Relaxed structures from a DFT study of Ni on Ga's site at the Ga core of the Frank partial of vacancy type in GaAs (F-43m)

They can include metastable forms and reference structures, such as a clean host or a free molecule. Learned potentials proposed many of the starting structures, and made any amorphous part.

The defect in the dipole's cell (As308Ga307Ni, charge +1), relaxed in r2SCAN:
616
Lattice="21.3215 -21.2769 -1.8854 20.0624 21.2769 1.9412 0 0 16.0337" pbc="T T T"
As 23.971 -11.875 0.05
Ga 26.289 -11.031 0.023
As 26.291 -8.572 0.03
Ga 28.533 -7.569 -0.007
As 33.054 -7.41 0.034
Ga 7.863 -6.651 0.045
Ga 35.275 -6.246 0.05
As 28.503 -5.154 0
Ga 23.991 -4.534 0.027
As 7.912 -4.18 0.033
Ga 30.545 -3.79 0.026
As 35.291 -3.726 0.045
Ga 10.274 -3.624 -0.029
Ga 3.357 -2.963 0.03
As 24.139 -2.103 0.026
Ga 26.439 -1.239 -0.038
As 3.506 -0.477 0.043
As 37.738 -0.358 0.049
As 19.118 -18.347 0.094
Ga 21.502 -17.584 0.095
As 21.589 -15.121 0.074
Ga 23.945 -14.339 0.059
Ga 16.958 -14.103 0.081
As 17.001 -11.639 0.074
Ga 19.348 -10.954 0.067
Ga 12.43 -10.417 0.082
As 19.371 -8.504 0.065
As 12.44 -7.959 0.093
Ga 21.694 -7.758 0.051
Ga 14.81 -7.398 0.063
As 21.693 -5.312 0.051
As 14.838 -4.964 0.065
Ga 17.185 -4.331 0.071
Ga 37.651 -2.852 0.051
As 17.24 -1.912 0.097
Ga 19.559 -1.178 0.077
Ga 12.697 -0.595 0.099
As 30.597 0.511 0.106
Ga 14.95 2.129 0.218
Ga 29.861 -1.658 0.915
As 12.597 1.739 0.87
Ga 9.469 7.589 1.788
As 7.363 6.192 1.938
As 14.088 7.676 1.922
As 9.528 10.053 1.877
As 16.306 11.033 1.948
Ga 11.675 11.369 1.91
Ga 27.461 -14.282 2.033
As 27.473 -11.775 2.038
Ga 29.675 -10.592 2.013
As 29.744 -8.121 2.028
Ga 25.121 -7.8 2.037
As 25.075 -5.363 2.038
Ga 27.322 -4.487 2.012
As 31.906 -4.248 2.03
As 4.507 -3.845 2.032
Ga 6.894 -3.173 2.035
Ga 34.075 -2.918 2.043
Ga 23.023 -1.265 2.049
As 7.177 -0.657 2.025
As 34.104 -0.293 2.043
Ga 4.819 0.314 2.022
As 22.999 1.164 2.049
Ga 25.316 1.92 2.041
As 4.974 2.818 2.011
As 32.191 3.513 2.049
Ga 7.378 3.61 2.017
Ga 34.573 4.037 2.034
As 25.319 4.333 2.024
As 18.537 4.523 2.044
Ga 27.677 4.876 2.031
Ga 20.829 5.296 2.025
As 34.665 6.521 2.018
As 27.733 7.321 2.011
As 20.847 7.736 1.991
Ga 30.108 7.845 2.013
Ga 23.164 8.467 1.995
Ga 16.339 8.592 1.961
As 30.122 10.306 2.002
As 23.188 10.912 1.98
Ga 25.53 11.586 1.988
Ga 18.614 11.866 1.962
As 25.562 14.036 1.977
As 18.638 14.321 1.953
Ga 20.979 15.099 1.965
As 21.049 17.559 1.958
As 22.689 -18.41 2.104
Ga 17.952 -17.498 2.099
As 25.123 -15.146 2.067
As 18.067 -15.02 2.085
Ga 20.426 -14.288 2.08
As 20.472 -11.826 2.07
As 13.542 -11.351 2.076
Ga 22.806 -11.061 2.056
Ga 15.896 -10.728 2.078
As 22.817 -8.609 2.055
As 15.914 -8.275 2.078
As 8.956 -7.579 2.057
Ga 18.263 -7.629 2.07
Ga 11.305 -6.972 2.067
Ga 31.878 -6.762 2.06
As 18.284 -5.192 2.075
As 11.319 -4.487 2.073
Ga 20.6 -4.458 2.061
Ga 13.728 -4.117 2.071
As 27.466 -2.068 2.064
As 20.701 -2.023 2.064
As 13.698 -1.721 2.079
Ga 16.075 -1.071 2.084
Ga 38.972 0.45 2.054
Ga 31.931 1.049 2.099
As 16.253 1.322 2.094
Ga 18.524 2.093 2.063
Ga 13.99 5.28 2.127
As 11.567 4.759 2.539
Ni 29.363 -1.455 3.254
As 12.742 1.503 3.387
As 10.849 6.901 3.661
Ga 30.479 -3.492 3.883
Ga 12.892 8.304 3.905
As 12.883 10.742 3.922
As 15.147 14.259 3.942
As 17.508 17.598 3.948
As 19.985 20.872 3.95
Ga 26.281 -11.015 4.042
As 26.297 -8.547 4.044
As 12.441 -7.95 4.048
Ga 28.524 -7.488 4.026
As 28.521 -5.059 4.031
Ga 3.357 -2.966 4.029
As 3.511 -0.481 4.001
As 30.658 0.217 4.034
Ga 1.175 0.393 3.998
Ga 35.393 0.509 4.034
Ga 15.037 2.122 4.029
As 8.555 2.614 4.046
As 35.637 3.04 4.038
Ga 3.755 3.651 3.996
As 28.769 3.985 4.028
As 21.918 4.441 4.036
Ga 24.23 5.171 4.037
Ga 17.432 5.351 4.046
As 31.207 6.925 4.028
Ga 33.576 7.463 4.026
As 24.276 7.604 3.999
As 17.438 7.783 3.985
Ga 26.621 8.248 3.988
Ga 19.737 8.584 3.996
As 26.644 10.686 3.987
As 19.749 11.031 3.973
Ga 29.016 11.236 4.004
Ga 15.131 11.784 3.951
Ga 22.077 11.789 3.982
As 22.121 14.245 3.972
Ga 24.474 14.957 3.983
Ga 17.469 15.131 3.955
Ga 19.877 18.395 3.957
As 19.12 -18.347 4.107
Ga 21.505 -17.586 4.11
As 21.589 -15.121 4.087
Ga 23.944 -14.338 4.075
Ga 16.943 -14.122 4.085
As 23.968 -11.87 4.063
As 16.995 -11.655 4.078
Ga 19.341 -10.962 4.075
Ga 12.433 -10.407 4.064
As 19.367 -8.511 4.073
Ga 21.69 -7.766 4.062
Ga 14.806 -7.379 4.087
As 33.071 -7.437 4.051
Ga 7.856 -6.647 4.061
Ga 35.278 -6.242 4.055
As 21.691 -5.321 4.066
As 14.828 -4.94 4.097
Ga 23.989 -4.548 4.06
Ga 17.18 -4.327 4.079
As 7.897 -4.173 4.065
As 35.285 -3.721 4.053
Ga 37.645 -2.851 4.065
As 24.091 -2.119 4.085
As 17.24 -1.907 4.067
Ga 19.558 -1.171 4.053
Ga 26.372 -1.249 4.125
Ga 12.7 -0.784 4.136
As 37.737 -0.357 4.058
Ga 8.247 0.11 4.149
As 26.416 1.126 4.06
As 19.562 1.26 4.093
Ga 21.868 2.006 4.052
As 15.167 4.517 4.087
Ga 31.135 4.468 4.055
Ga 10.264 -3.649 4.179
Ga 11.026 3.1 4.251
As 10.348 -1.229 4.816
Ga 28.71 1.638 4.768
Ga 9.555 7.344 5.783
As 9.594 9.9 5.826
Ga 29.707 -10.64 5.944
As 31.79 -4.097 5.938
As 7.35 6.154 5.899
As 13.991 7.544 5.938
Ga 11.68 11.337 5.931
Ga 27.495 -14.304 6.044
As 27.488 -11.793 6.032
As 29.767 -8.151 5.993
Ga 25.135 -7.77 6.048
Ga 31.838 -6.665 5.99
As 4.47 -3.86 6.042
Ga 34.051 -2.922 6.045
Ga 4.67 0.336 6.031
Ga 31.963 0.807 6.041
Ga 25.24 1.893 6.048
As 4.957 2.82 6
As 32.16 3.364 6.026
Ga 7.378 3.602 6.017
Ga 34.529 3.996 6.038
As 25.346 4.321 6.027
Ga 27.694 4.982 5.991
Ga 20.812 5.286 6.04
As 34.647 6.488 6.031
As 27.72 7.394 5.999
As 20.858 7.728 5.997
Ga 30.107 7.864 6.024
Ga 16.252 8.525 5.98
Ga 23.173 8.467 5.999
As 30.127 10.319 6.012
As 23.19 10.91 5.987
As 16.282 10.987 5.96
Ga 25.536 11.567 5.996
Ga 18.594 11.843 5.973
As 25.562 14.023 5.99
As 18.628 14.305 5.962
Ga 20.971 15.091 5.971
As 21.047 17.553 5.962
As 22.7 -18.41 6.117
Ga 17.944 -17.497 6.106
As 25.141 -15.148 6.075
As 18.062 -15.019 6.093
Ga 20.421 -14.285 6.087
As 20.473 -11.822 6.079
As 13.529 -11.335 6.08
Ga 22.807 -11.051 6.066
Ga 15.891 -10.745 6.082
As 22.829 -8.595 6.065
As 15.911 -8.298 6.08
As 8.968 -7.587 6.063
Ga 18.256 -7.638 6.078
Ga 11.353 -7.102 6.079
As 25.128 -5.325 6.058
As 18.272 -5.203 6.082
As 11.404 -4.673 6.086
Ga 20.585 -4.468 6.069
Ga 27.372 -4.368 6.056
Ga 13.737 -4.013 6.103
Ga 6.834 -3.173 6.065
As 20.63 -2.034 6.076
As 27.695 -1.965 6.113
As 13.848 -1.568 6.142
Ga 22.94 -1.272 6.066
Ga 16.195 -1.029 6.085
As 6.926 -0.641 6.085
As 34.177 -0.334 6.058
Ga 38.979 0.449 6.063
As 22.951 1.156 6.054
As 16.052 1.374 6.136
Ga 18.387 2.108 6.081
As 18.508 4.535 6.07
Ga 13.895 5.093 6.074
As 12.109 3.445 6.385
As 10.38 -1.193 7.345
Ga 28.637 1.756 7.257
As 10.705 6.878 7.838
Ga 12.827 8.22 7.938
As 12.873 10.686 7.935
As 15.141 14.254 7.949
Ga 26.284 -11.04 8.043
As 26.284 -8.584 8.046
Ga 28.527 -7.607 8.017
As 33.034 -7.375 8.007
As 28.505 -5.204 8.03
As 7.912 -4.18 8.049
Ga 30.546 -3.858 8.028
Ga 10.274 -3.624 7.986
Ga 3.357 -2.963 8.048
Ga 29.474 -1.694 8.011
Ga 26.317 -1.276 8.017
Ga 8.334 0.205 7.964
Ga 1.172 0.394 8.037
As 26.408 1.115 8.039
As 8.589 2.824 8.044
As 35.628 3.037 8.046
Ga 3.775 3.651 8.005
As 28.743 4.064 7.996
As 21.925 4.442 8.039
Ga 31.131 4.433 8.015
Ga 24.234 5.175 8.013
As 31.209 6.902 8.02
Ga 33.568 7.472 8.027
As 24.273 7.606 8.01
As 17.447 7.782 7.981
Ga 26.622 8.231 8.019
Ga 19.744 8.58 7.991
As 26.642 10.672 8.006
As 19.749 11.027 7.979
Ga 29.01 11.232 8.013
Ga 15.114 11.771 7.955
Ga 22.075 11.784 7.988
As 22.112 14.238 7.979
Ga 24.461 14.947 7.987
Ga 17.466 15.127 7.963
As 17.512 17.597 7.955
Ga 19.885 18.398 7.966
As 20.01 20.875 7.959
As 19.115 -18.348 8.112
Ga 21.5 -17.585 8.112
As 21.586 -15.122 8.091
Ga 23.942 -14.342 8.076
Ga 16.945 -14.116 8.097
As 23.967 -11.879 8.066
As 16.995 -11.65 8.089
Ga 19.342 -10.961 8.083
Ga 12.427 -10.421 8.096
As 19.366 -8.511 8.081
As 12.437 -7.963 8.108
Ga 21.689 -7.766 8.07
Ga 14.806 -7.4 8.078
Ga 7.863 -6.651 8.061
Ga 35.267 -6.239 8.06
As 21.687 -5.323 8.072
As 14.832 -4.967 8.081
Ga 23.985 -4.549 8.059
Ga 17.178 -4.332 8.087
As 35.274 -3.722 8.051
Ga 37.641 -2.852 8.066
As 24.045 -2.12 8.079
As 17.218 -1.913 8.109
Ga 19.529 -1.174 8.086
Ga 12.697 -0.593 8.113
As 3.506 -0.477 8.061
As 37.734 -0.358 8.07
As 30.565 0.453 8.052
Ga 35.39 0.51 8.071
As 19.565 1.256 8.055
Ga 21.868 2.008 8.055
As 15.108 4.532 8.119
Ga 17.388 5.352 8.08
Ga 14.951 2.126 8.236
Ga 10.728 4.367 8.16
As 12.597 1.74 8.888
Ga 9.47 7.589 9.793
As 14.09 7.673 9.942
As 9.53 10.054 9.879
Ga 11.666 11.392 9.906
Ga 27.461 -14.289 10.048
Ga 29.683 -10.617 10.024
As 29.753 -8.155 10.039
Ga 31.874 -6.766 10.048
Ga 27.396 -4.377 10.03
As 31.88 -4.234 10.032
As 4.508 -3.846 10.049
As 7.178 -0.657 10.041
Ga 4.82 0.314 10.038
Ga 25.313 1.932 10.048
As 4.975 2.817 10.027
As 32.161 3.445 10.046
Ga 7.379 3.61 10.032
Ga 34.544 4.012 10.047
As 25.307 4.342 10.037
Ga 27.661 4.88 10.025
Ga 20.829 5.296 10.042
As 7.363 6.192 9.951
As 34.65 6.501 10.033
As 27.732 7.323 10.015
As 20.847 7.736 10.008
Ga 30.11 7.834 10.025
Ga 23.164 8.468 10.01
Ga 16.34 8.592 9.979
As 30.121 10.297 10.017
As 23.189 10.912 9.997
As 16.307 11.033 9.965
Ga 25.531 11.581 9.999
Ga 18.615 11.865 9.98
As 25.563 14.033 9.992
As 18.638 14.32 9.971
Ga 20.979 15.098 9.982
As 21.049 17.558 9.976
As 22.688 -18.412 10.12
Ga 17.946 -17.499 10.115
As 25.122 -15.15 10.083
As 18.065 -15.02 10.101
Ga 20.426 -14.286 10.096
As 20.476 -11.823 10.086
As 27.473 -11.787 10.053
As 13.54 -11.354 10.09
Ga 22.812 -11.053 10.072
Ga 15.895 -10.732 10.093
As 22.832 -8.596 10.07
As 15.91 -8.279 10.093
Ga 25.141 -7.772 10.052
As 8.955 -7.581 10.072
Ga 18.26 -7.634 10.086
Ga 11.305 -6.973 10.082
As 25.138 -5.322 10.054
As 18.275 -5.197 10.091
As 11.317 -4.488 10.088
Ga 20.59 -4.463 10.076
Ga 13.725 -4.117 10.087
Ga 6.895 -3.173 10.052
Ga 34.072 -2.92 10.058
As 20.64 -2.026 10.081
As 27.705 -1.95 10.051
As 13.693 -1.721 10.097
Ga 22.937 -1.252 10.063
Ga 16.069 -1.072 10.104
As 34.092 -0.309 10.063
Ga 38.968 0.449 10.073
Ga 31.888 0.955 10.067
As 22.991 1.174 10.062
As 16.252 1.32 10.113
Ga 18.522 2.092 10.082
As 18.537 4.523 10.062
Ga 13.991 5.278 10.146
As 11.566 4.762 10.554
As 12.741 1.504 11.406
As 10.845 6.906 11.674
Ga 12.886 8.316 11.914
As 12.872 10.758 11.925
Ga 28.505 -7.584 12.034
As 28.484 -5.19 12.036
Ga 30.54 -3.869 12.027
Ga 3.357 -2.967 12.044
As 24.038 -2.122 12.05
As 3.512 -0.482 12.017
Ga 1.175 0.391 12.013
Ga 15.037 2.121 12.049
Ga 3.755 3.649 12.013
As 31.211 6.908 12.039
Ga 33.576 7.459 12.04
As 24.276 7.608 12.016
As 17.439 7.783 12.003
Ga 26.621 8.248 11.999
Ga 19.739 8.582 12.014
As 26.645 10.687 12
As 19.75 11.03 11.991
Ga 29.018 11.233 12.016
Ga 15.126 11.787 11.964
Ga 22.078 11.788 11.999
As 22.121 14.244 11.989
As 15.14 14.261 11.952
Ga 24.476 14.955 11.998
Ga 17.464 15.13 11.969
As 17.503 17.597 11.961
Ga 19.874 18.395 11.973
As 19.983 20.871 11.968
As 19.118 -18.348 12.121
Ga 21.503 -17.589 12.125
As 21.585 -15.125 12.103
Ga 23.94 -14.347 12.091
Ga 16.946 -14.12 12.103
As 23.96 -11.882 12.079
As 16.996 -11.653 12.095
Ga 19.344 -10.962 12.091
Ga 26.272 -11.042 12.058
Ga 12.436 -10.406 12.079
As 26.274 -8.584 12.059
As 19.368 -8.512 12.088
As 12.44 -7.949 12.064
Ga 21.692 -7.768 12.075
Ga 14.807 -7.38 12.103
As 33.061 -7.428 12.059
Ga 7.857 -6.647 12.077
Ga 35.276 -6.25 12.07
As 21.69 -5.325 12.077
As 14.825 -4.941 12.114
Ga 23.99 -4.552 12.055
Ga 17.177 -4.328 12.097
As 7.898 -4.173 12.082
As 35.282 -3.729 12.065
Ga 37.645 -2.851 12.079
As 17.227 -1.908 12.092
Ga 29.469 -1.693 12.114
Ga 26.306 -1.282 12.066
Ga 19.541 -1.169 12.083
As 37.726 -0.357 12.074
As 30.569 0.453 12.089
Ga 35.378 0.511 12.061
As 26.407 1.112 12.058
As 19.561 1.262 12.113
Ga 21.867 2.01 12.069
As 8.556 2.615 12.062
As 35.626 3.039 12.056
As 28.743 4.07 12.057
As 21.918 4.445 12.055
Ga 31.132 4.442 12.066
As 15.168 4.516 12.106
Ga 24.23 5.177 12.057
Ga 17.434 5.35 12.064
Ga 10.265 -3.649 12.195
Ga 12.701 -0.783 12.156
Ga 8.249 0.11 12.165
Ga 11.026 3.103 12.268
As 10.35 -1.229 12.835
Ga 28.629 1.772 12.835
Ga 9.556 7.34 13.802
As 9.596 9.893 13.846
As 7.351 6.15 13.916
As 13.985 7.553 13.95
Ga 11.674 11.342 13.939
Ga 29.712 -10.653 13.973
As 29.766 -8.172 14.016
Ga 27.371 -4.378 14.024
As 27.681 -1.972 13.967
Ga 4.671 0.335 14.048
Ga 25.243 1.892 14.05
As 4.957 2.818 14.016
Ga 7.378 3.6 14.035
As 25.349 4.325 14.044
Ga 27.686 5.025 14.039
As 34.65 6.495 14.048
As 27.718 7.429 14.026
As 20.86 7.728 14.016
Ga 30.115 7.862 14.034
Ga 16.249 8.526 13.995
Ga 23.175 8.468 14.02
As 30.129 10.32 14.025
As 23.191 10.91 14.006
As 16.278 10.988 13.974
Ga 25.537 11.565 14.013
Ga 18.591 11.843 13.989
As 25.563 14.022 14.007
As 18.626 14.304 13.977
Ga 20.97 15.09 13.987
As 21.047 17.552 13.977
As 22.7 -18.41 14.133
Ga 17.947 -17.495 14.122
As 25.141 -15.15 14.092
As 18.065 -15.016 14.11
Ga 20.424 -14.285 14.105
Ga 27.496 -14.308 14.063
As 20.474 -11.821 14.096
As 27.489 -11.8 14.05
As 13.533 -11.326 14.098
Ga 22.808 -11.052 14.084
Ga 15.897 -10.74 14.099
As 22.828 -8.595 14.081
As 15.914 -8.294 14.096
Ga 25.134 -7.773 14.064
As 8.969 -7.586 14.08
Ga 18.261 -7.636 14.094
Ga 11.355 -7.102 14.097
Ga 31.866 -6.739 14.056
As 25.124 -5.326 14.062
As 18.275 -5.2 14.096
As 11.404 -4.673 14.103
Ga 20.59 -4.466 14.081
As 31.857 -4.203 14.053
Ga 13.739 -4.014 14.121
As 4.47 -3.86 14.058
Ga 6.835 -3.173 14.082
Ga 34.079 -2.935 14.071
As 20.647 -2.032 14.09
Ga 22.964 -1.271 14.078
Ga 16.197 -1.031 14.114
As 6.928 -0.641 14.101
As 34.16 -0.338 14.079
Ga 38.979 0.448 14.078
Ga 31.953 0.825 14.104
As 22.954 1.158 14.07
Ga 18.39 2.107 14.101
As 32.161 3.381 14.063
Ga 34.532 4.004 14.06
As 18.51 4.534 14.09
Ga 13.892 5.1 14.088
Ga 20.815 5.285 14.061
As 13.849 -1.568 14.164
As 16.053 1.374 14.155
As 12.108 3.452 14.401
Ga 28.65 1.779 15.316
As 10.379 -1.194 15.364
As 10.702 6.881 15.861
Ga 8.334 0.206 15.982
Ga 3.775 3.65 16.022
As 28.753 4.094 16.029
Ga 31.143 4.461 16.049
Ga 24.24 5.171 16.036
As 31.214 6.925 16.04
Ga 33.577 7.481 16.045
As 24.275 7.604 16.03
As 17.445 7.784 15.996
Ga 12.823 8.226 15.952
Ga 19.743 8.581 16.008
As 12.866 10.692 15.95
As 26.642 10.681 16.03
As 19.748 11.028 15.995
Ga 29.012 11.232 16.029
Ga 15.11 11.769 15.971
Ga 22.075 11.784 16.005
As 22.111 14.238 15.996
As 15.139 14.252 15.966
Ga 24.461 14.946 16.003
Ga 17.465 15.127 15.978
As 17.513 17.597 15.969
Ga 19.886 18.398 15.98
As 20.01 20.875 15.973
Ga 1.172 0.393 16.053
Ga 35.395 0.51 16.092
As 26.419 1.142 16.051
As 19.572 1.254 16.074
Ga 21.876 2.004 16.075
As 8.589 2.824 16.063
As 35.633 3.041 16.063
As 21.929 4.439 16.06
As 15.106 4.536 16.133
Ga 17.387 5.353 16.097
Ga 26.621 8.241 16.052
Ga 10.728 4.371 16.179
